Simulation summary

We ran HSE on V_Ge near the interface of SiO2 on strain-relaxed Si0.25Ge0.75(001) (2.1 Å from interface 2 on the Si0.25Ge0.75 side, at a site with 2 Ge and 2 Si nearest neighbours) (remark: one site in one model) and found that its net spin moment (charge state 0) is 0.00 μB and its shortest distance across the vacancy, Si-Ge (charge state 0) is 2.51 Å.

When Zn-site Li paired with F at an interstitial site in IGZO (InGaZnO4) (space group No. 10) (cation-ordered cell, M = 4 μB at charge +2, M = 3 μB at charge +1) is calculated with HISS (remark: the same atoms are lower as another defect; this method missed its lab check), the transition level above valence band (+2/+1) is 0.53 eV and the transition level below conduction band (+2/+1) is 3.52 eV.

We ran r²SCAN on Ce-doped Zn2SnO4 (P4122) with 6.25% of the Sn sites substituted (7.7×10²⁰ cm⁻³) (neutral dopants arranged periodically, cell fixed to the undoped r2SCAN cell) (remark: not checked against measurements) and found that its mean linear lattice strain if the cell were freed is 0.203 %, its lattice strain along c if the cell were freed is 0.226 %, its lattice strain perpendicular to c if the cell were freed is 0.192 %, its linear lattice strain per dopant density is 2.63 Å³ and its calculated change in the band gap from the dopants' lattice strain alone is -0.026 eV.

When an O vacancy with added 2 F near the interface of amorphous La2O3 on amorphous SiO2 (0.5 Å into the amorphous La2O3 from interface 1) is calculated with r²SCAN (remark: one site in one model; shallow levels aren't counted), the stable charge with the Fermi level at the VBM of amorphous La2O3 is 0.00 e and the stable charge with the Fermi level at the CBM of amorphous La2O3 is -2 e.

When cleavage through a sheet of Au on Co sites in the (0001) plane of Co (space group P63/mmc) (4.78 Au per nm² or 1 per 4 primitive cells of the plane, neutral cell, cut between atomic planes 1.98 Å apart) is calculated with r²SCAN+rVV10 on rescaled PBEsol geometries (remark: not checked against measurements), the relaxed work of separation (both faces together) is 4.15 J/m².

We ran LAK ΔSCF on r²SCAN geometries on an O atom (of a hydroxyl; neighbours Ga at 2.05 Å (which has 5 O), In at 2.25 Å (3 O), In at 2.28 Å (6 O); H at 1.021 Å; 1.02 Å from the defect) at interstitial H (charge -1; as a hydroxyl; nearest metals Ga at 2.3 Å, Ga at 2.5 Å, In at 2.6 Å, In at 3.1 Å and In at 3.2 Å) in a-InGaZnO (In:Ga:Zn = 3:2:1) (remark: a learned potential made the glass; metals trap two of the electrons, and in HSE06 such forms are almost never as stable as charge +1; includes a lasting rearrangement of the glass; without the cell's charged background, about 0.2 eV higher per unit of positive charge) and found that its core-level O 1s binding-energy shift (relative to its element's mean in the defect-free film) is 0.62 eV.

When a Zn atom (bonded to 4 O and 1 H; to 4 O without the defect; 1.68 Å from the defect) at interstitial H (charge -1; as H on metal; nearest metals Zn at 1.7 Å, Zn at 1.7 Å, Ga at 2.9 Å, Zn at 3.2 Å and Zn at 3.2 Å) in a-Ga-Zn-O (cation ratio Ga:Zn = 1:5) is calculated with r²SCAN (remark: such values missed their lab check; a learned potential made the glass; usually not the lowest form at this charge), the quadrupole coupling C_Q of ⁶⁷Zn is -14.7 MHz and the field-gradient asymmetry η is 0.80.

We ran HSE on V_Ga near the interface of SiO2 on polar Al0.25Ga0.75N surfaces (3.9 Å into the Al0.25Ga0.75N from interface 2, the N face, (000-1), of Al0.25Ga0.75N against SiO2, at a site bonded to 4 N, Fermi level at the VBM of Al0.25Ga0.75N, against α-Ga) (remark: one site in one model; the defect moves or rebonds away from this site; includes a wider rearrangement of the stack; not converged with the cell's size; a hybrid's energy for a metal is a doubtful reference; not checked against measurements) and found that its formation energy (charge +4) is 3.65 eV.

We ran r²SCAN on an O atom (bonded to 2 In and 1 Ga; 2.94 Å from the defect) at an O vacancy (charge +2; the missing O was bonded to 3 In; nearest metals In at 2.1 Å, In at 2.3 Å, In at 2.4 Å, In at 3.0 Å and In at 3.2 Å) in a-InGaZnO (In:Ga:Zn = 5:1:6) (remark: such values missed their lab check; a learned potential made the glass) and found that its quadrupole coupling C_Q of ¹⁷O is 4.93 MHz and its field-gradient asymmetry η is 0.36.

When Si-site vanadium paired with interstitial C in 4H-silicon carbide (space group No. 186) (4H polytype, charge +1, spin 1, on the quasi-cubic site of Si, about C3v symmetry, nucleus: C with 4 Si at 1.85 to 1.89 Å, 3.89 Å from the atom with the most spin, mean of 6 alike) is calculated with HSE (remark: the ground state is unsure), the isotropic ¹³C hyperfine coupling a is 3.66 MHz, the axial ¹³C hyperfine coupling b (A∥ = a + 2b) is 0.76 MHz, the net spin on the atom (in its Voronoi cell) is 0.011 electrons, the net s spin on the atom (in its PAW sphere) is 0.001 electrons and the net p spin on the atom (in its PAW sphere) is 0.006 electrons.

We ran BEEF-vdW on rev-vdW-DF2 geometries on an ordered monolayer of the carboxylic acid C12H25NO2 (R-COOH → RCOO* + ½ H2, R = 11-aminoundecyl) on bare Ni(111) substrate (packing density 5.5 molecules/nm², 2 per supercell) (remark: not checked against measurements) and found that its reaction energy per molecule (from the uncoated surface and the gas, negative if favourable) is -1.23 eV and its work function of the uncoated surface is 5.28 eV.

When the product complex for the gas-phase silylation reaction Ti(CH3)Cl3 + SiH2Cl2 → Ti(SiHCl2)(CH3)Cl2 + HCl (spin singlet) is calculated with PBE0-D3(BJ)//ωB97X-D3(BJ) (remark: not checked against measurements), the enthalpy at 298 K relative to the separated reactants is 137.2 kJ/mol.

When a Si vacancy near the SiO2/Si0.75Ge0.25(001) interface (Si0.75Ge0.25 strained to Si) (5.0 Å from interface 1 on the Si0.75Ge0.25 side, at a site with 1 Ge and 3 Si nearest neighbours) is calculated with HISS (remark: one site in one model; a nearby site is lower; a lower state of another sort isn't counted; not converged with the cell's size; the same calculation in HSE06 missed its lab check), the effective correlation energy U (charge 0) is -0.05 eV and the effective correlation energy U (charge -1) is 0.67 eV.

We ran rev-vdW-DF2 on an ordered monolayer of the carboxylic acid C13H26O2 (R-COOH → RCOO* + ½ H2, R = dodecyl) on Ta-terminated (0001) face of θ-TaN (packing density 5.38 molecules/nm², 2 per supercell) (remark: this kind of calculation missed its lab check; a carboxylate has bent over, and binds through its carbon too) and found that its monolayer thickness (from the uncoated surface's top atom to the molecules', not counting H) is 15.7 Å.

When an O atom (bonded to 3 In and 1 Zn; 3.86 Å from the defect) at interstitial H (charge -1; as H on metal; nearest metals Zn at 1.9 Å, In at 1.9 Å, Zn at 1.9 Å, Zn at 3.2 Å and Zn at 3.2 Å) in a-In-Zn-O (cation ratio In:Zn = 1:2) is calculated with HSE06 on r²SCAN geometries (remark: such values missed their lab check; a learned potential made the glass; usually not the lowest form at this charge; includes a lasting rearrangement of the glass), the quadrupole coupling C_Q of ¹⁷O is 1.38 MHz.

When the reaction C-C + HBr → C-Br + H-C of one molecule with one C-C bond in amorphous carbon hydrogenated to 36 at.% H (model composition C96H54) (at one 1.58 Å bond picked for a low transition state, with the attacked C bonded to 4 C, and the leaving C to 1 H and 2 C at angles of 110° and 125° to the bond) is calculated with rev-vdW-DF2 on r²SCAN+rVV10 geometries (remark: barely checked against measurements; the glass is a bond-switching model; probably about 0.2 eV too low, to judge by coupled cluster on molecules; the molecule is no longer intact at the start; a higher saddle may lie on the way), the activation barrier (from the molecule's lowest state beside the bond) is 1.78 eV.

We ran HISS on Hf-site La in HZO (HfZrO4) (space group No. 7) (total magnetic moment 1 μB for q = 0 and 0 μB for q = -1) (remark: the same atoms are lower as another defect; such values missed their lab check) and found that its vertical emission energy if radiative (electron capture at charge 0) is 3.84 eV.

We ran r²SCAN+rVV10 on the reaction Ge-Ge + NH3 → Ge-NH2 + H-Ge of one molecule with one Ge-Ge bond in GeSe in the amorphous state (attack on Ge bonded to 2 Se and 2 Ge at one representative 2.47 Å bond, displacing Ge bonded to 2 Se and 2 Ge at 91°, 102° and 151° to the breaking bond) (remark: this method missed its lab check on reaction energies; a learned potential made the glass) and found that its free energy of reaction (each gas at 1 bar, 25 °C) is 2.14 eV, its free energy of reaction (each gas at 1 bar, 400 °C) is 2.71 eV and its free energy of reaction (each gas at 1 bar, 900 °C) is 3.40 eV.

We ran r²SCAN+rVV10 on a single bismuth atom on the (0001) face of zinc (remark: this method missed its lab check on barriers) and found that its hopping diffusion barrier in the easiest direction is 0.105 eV.

We ran TASK on an O vacancy decorated with 2 H atoms in the interfacial region of orthorhombic Hf0.5Zr0.5O2(100) on amorphous Al2O3 (d_int = 0.0 Å (in a-Al2O3, from interface #1)) (remark: one site in one model; the passivant doesn't stay bonded at the defect; a nearby site is lower; a lower state of another sort isn't counted; its depth differs with its charge; the same calculation in HSE06 missed its lab check) and found that its transition level above valence band of orthorhombic Hf0.5Zr0.5O2 (+4/+2) is 1.98 eV.

We ran transition-state theory on RPBE//r²SCAN+rVV10 on the reaction Sn-O-H* + HfCl4 → Sn-O-HfCl3* + HCl (next cycle's ligand exchange; following O-H* + SnCl4 → O-SnCl3* + HCl and then O-SnCl3* + H2O → O-SnCl2(OH)* + HCl and then O-SnCl2(OH)* + H2O → O-SnCl(OH)2* + HCl and then O-SnCl(OH)2* + H2O → O-Sn(OH)3* + HCl; the grafted Sn is bonded to one O and one OH of the surface) on OH-terminated α-cristobalite SiO2(101), 4.9 single SiOH/nm² (A = 1.63 nm² per surface cell) (remark: r2SCAN+rVV10 missed its lab check on barriers; a lower path may exist; the starting surface has a lower form) and found that its log10 of the rate constant of crossing the barrier in s⁻¹ (from the adsorbed state, 100 °C) is -1.9, its log10 of the rate constant of crossing the barrier in s⁻¹ (from the adsorbed state, 200 °C) is 1.3, its log10 of the rate constant of crossing the barrier in s⁻¹ (from the adsorbed state, 300 °C) is 3.5 and its log10 of the rate constant of crossing the barrier in s⁻¹ (from the adsorbed state, 400 °C) is 5.0.

When the reaction Ti(N(CH3)2)2Cl2* → Ti(N(CH3)2)Cl2* + N(CH3)2* on Si-terminated C49-TiSi2(021) (axes a < c < b) is calculated with r²SCAN+rVV10//rev-vdW-DF2 (remark: the same calculation in rev-vdW-DF2 missed its lab check), the activation barrier from the adsorbed reactant is 0.46 eV and the energy of the transition state relative to the gas-phase reactant is -1.42 eV.

We ran ωB97M-V//r²SCAN+rVV10 with a CCSD(T) cluster correction on the etch step (*Si)Si(OH)3 + H2O(g) + H2O(g) → *SiH + H2O(g) + Si(OH)4(g) (H2O breaking the last Si-Si back bond, with a second H2O as the proton's relay; once the site has reacted with 2 H2O) on Si(100)-(2×1) slab fully H-capped at the dimers, one H per dimer atom (surface area of 1.18 nm² per cell) (remark: not checked against measurements) and found that its co-adsorption energy of both molecules before reaction (negative if bound) is -0.93 eV, its reaction energy (from the separated reactants to the separated products) is -1.10 eV, its reaction energy (from the separated reactants to the adsorbed products, before desorption) is -1.85 eV and its desorption energy of both gaseous products is 0.75 eV.

When the gas-phase formation of MoH2Cl2 and BH2Cl from MoHCl3 and BH3 via ligand exchange is calculated with ωB97X-D3(BJ), the reaction entropy at 298 K and 1 bar is 20.6 J/(mol K) and the zero-point contribution to the reaction enthalpy is -1.3 kJ/mol.